Calculated properties

We ran r2SCAN with HSE06 band edges on a substitutional dysprosium impurity at the sodium site (Dy_Na) in moskvinite KNa₂O₁₅Si₆Y (in the growth environment that most promotes this defect) (remark: further charges may be stable) and found that its formation energy with Fermi level at valence band top (charge +2) is -7.54 eV, its formation energy with Fermi level at valence band top (charge +1) is -1.84 eV and its formation energy with Fermi level at valence band top (charge 0) is 3.80 eV.

We ran HSE06 hybrid DFT on a tantalum interstitial defect (Taᵢ) in β-silicon nitride and found that its zero phonon line (hole capture at charge +1) is 3.10 eV, its relaxation energy (hole capture at charge +1) is 0.65 eV, its mean phonon energy (hole capture at charge +1) is 84 meV, its classical barrier to nonradiative capture (hole capture at charge +1) is 2.32 eV, its emission peak if radiative (hole capture at charge +1) is 2.45 eV and its emission width at 300 K (hole capture at charge +1) is 0.57 eV.

When Nd on Sc's site in Sc2W3O12 (Pbcn) (in the growth that favours it most) is calculated with r2SCAN with HSE06 band edges, the formation energy with Fermi level at valence band top (charge 0) is 0.74 eV.

We ran r2SCAN meta-GGA on a self-trapped hole in Cu2ScInO4 (P-3m1) (remark: no self-trapped carrier was found) and found that its trapping energy is 0.00 eV.

When P vacancy in CdIn4P4Se (R3m) (site 3a at 0 0 0.05) is calculated with r2SCAN+rVV10 with HSE06 band edges (remark: further charges may be stable), the transition level above valence band (+3/+1) is 0.15 eV, the transition level below conduction band (+3/+1) is 1.10 eV, the transition level above valence band (+1/-1) is 1.01 eV and the transition level below conduction band (+1/-1) is 0.24 eV.

We ran r2SCAN meta-GGA on GeVZr(103) surface (I4/mmm) (outermost layer Ge, subsurface Zr) and found that its work function is 4.32 eV.

We ran r2SCAN+rVV10 with HSE06 band edges on HgIn4P4S (R3m) and found that its p type limit above valence band is 1.13 eV and its n type limit below conduction band is 0.04 eV.

When the (110) surface of AgVP2S6 (P2/c) (ending in half a plane of S over S, Ag, P, half a plane of S and S) is calculated with r2SCAN+rVV10, the surface energy is 0.29 J/m².

We ran r2SCAN with HSE06 band edges on the selenium vacancy (V_Se) in Ag₂AlBSe₄ (I4̄) and found that its unpaired electrons (charge +2) is 0.00, its unpaired electrons (charge 0) is 0.00, its unpaired electrons (charge -1) is 1 and its unpaired electrons (charge -2) is 0.00.

We ran r2SCAN+rVV10 on AsSe₂(001) surface (C2/m) (outermost layer Se, subsurface AsSe, from the bulk band edges) and found that its ionization energy is 4.92 eV.

When the neutral selenium vacancy (V_Se) in ordered MoSe₁.₅S₀.₅ (P3m1) (lattice site 1a (0 0 0.62), μ_Se at the Se-rich limit) is calculated with r2SCAN+rVV10, the unrelaxed formation energy is 3.12 eV and the change of net moment is 0.0 μB.

When the oxygen vacancy (V_O) in thortveitite-type lutetium pyrosilicate (2c site (0, 0, 0.5), most favorable growth conditions for this defect) is calculated with r2SCAN with HSE06 band edges (remark: further charges may be stable), the formation energy with Fermi level in mid gap is 0.04 eV.